Computed values

With PET-OMat-S (machine-learned potential), we obtain for MgCoO2 in Pmn2_1 (+2% biaxial strain in the (010) plane) a volume of 12.5 Å³ per atom.

As measured, CsCl (Pm-3m) at ambient pressure has a static permittivity of 7.2 (infrared reflectivity oscillator fit). With DFT (PBEsol), we obtain for B2 CsCl (at 2 GPa) a static dielectric constant of 6.8.

Calculations on δ-TiN with WC yield a density of states within about 0.2 eV of the Fermi level of 0.402 states/eV per atom and a mean Fermi velocity of 7.308 10⁵ m/s.

With DFT (PBE), we obtain for Nb2S5 in I4/mmm a density of 2.369 g/cm³, a mean distance to the nearest neighbour of 2.336 Å, a lattice constant a of 6.500 Å, a lattice constant c of 11.48 Å and a shortest distance from Nb to another atom of 2.292 Å.